Simulation summary

Q: What does MACE-MPA-0 (machine-learned potential) give for Si3GeSn2 in P3m1?
A: The bulk modulus is 67 GPa.

Q: What does r²SCAN give for a two-dimensional (2D) nanosheet of GaBi2SbS6 (remark: doubtful)?
A: The ionization energy is 6.11 eV.

Q: What does HSE06@PBE give for ZnHgCdTe3 in P3m1?
A: The calculated widest gap near the Fermi level is 0.848 eV and the calculated gap between filled and empty levels is 0.848 eV.

Q: What does optB86b-vdW give for L12 Zn3Ti?
A: The density of states within about 0.2 eV of the Fermi level is 0.781 states/eV per atom and the mean Fermi velocity is 3.545 10⁵ m/s.